Calculated properties

cubic diamond (C), substitutional cadmium impurity, total spin moment of 3 μB in the +1 charge state and 2 μB in the 0 charge state
functional: HISS
offset ΔQ of the potential energy curve minima for charge states +1 and 0: 0.60 amu^½ Å
maximum atomic displacement between charge states +1 and 0: 0.04 Å

rutile SnO₂, gold dopant on a tin site, total spin moment of 1 μB in the 0 charge state and 2 μB in the -1 charge state
functional: HSE06
remark: the spin is unsure
offset ΔQ of the potential energy curve minima for charge states 0 and -1: 1.78 amu^½ Å
maximum atomic displacement between charge states 0 and -1: 0.14 Å

4H-SiC, scandium dopant on a silicon site complexed with a vacancy on the carbon sublattice, hexagonal C site plus cubic (k) Si site, M(q = 0) = 1 μ_B, M(q = -1) = 0 μ_B
functional: HISS
remark: the spin is unsure
offset ΔQ of the potential energy curve minima for charge states 0 and -1: 1.18 amu^½ Å
maximum atomic displacement between charge states 0 and -1: 0.10 Å

β-Si₃N₄, tantalum at an interstitial site, total spin moment of 2 μB in the +1 charge state and 1 μB in the 0 charge state
functional: HSE06
offset ΔQ of the potential energy curve minima for charge states +1 and 0: 1.06 amu^½ Å
maximum atomic displacement between charge states +1 and 0: 0.07 Å